Computed values

the L12 AgAu3 (1 1 1) surface (9.4 Å thick) was studied in optB86b-vdW (remark: doubtful: it includes the strain energy of another functional's geometry), where its γ_surf equals 1.1 J m-2.
Within PBE, the AlCu2InO4 (0 1 0) surface (C2/m, no. 12) (7.6 Å thick) (remark: doubtful: it includes the strain energy of another functional's geometry) is found to have a γ_surf of 0.7 J m-2.
the rocksalt BiY (1 1 0) surface (Fm-3m, no. 225) (11.0 Å thick) was studied in vdW-DF-cx, where its γ_surf equals 1.2 J m-2.
the GePb (11-20) surface (P3m1, no. 156) (7.8 Å thick) was studied in AM05 (remark: doubtful: it includes the strain energy of another functional's geometry), where its γ_surf equals 0.3 J m-2.